{"compound": "Sc2S2Se", "space_group": "Immm, No. 71", "system": "ε = +2% along [001], all other strain components zero", "method": "HSE06", "calculated band gap [eV]": 2.18}
{"compound": "ZrHfNiSi3", "space_group": "Amm2, No. 38", "system": "fixed ZrTiNiSi3 cell", "method": "HSE06", "calculated band gap [eV]": 0.00}
{"compound": "Ru2Ge3", "space_group": "P-4c2", "system": "at 12 GPa", "method": "MN12-SX", "calculated band gap [eV]": 1.28, "measured": "Ru2Ge3 (tetragonal (high-temperature), P-4c2) at ambient pressure: band gap 0.34 eV (high-temperature phase, from resistivity, resistivity vs temperature)"}
{"compound": "NbIrSi2", "space_group": "Pmc2_1, No. 26", "method": "PBEsol", "calculated band gap [eV]": 0.00}